Calculated properties

Compound & Space group & Theory & Average volume per atom [A^3/atom] \\
\hline
monoclinic GeCSi$_6$ & Pm, monoclinic & hybrid DFT (HSE06) & 17.6 \\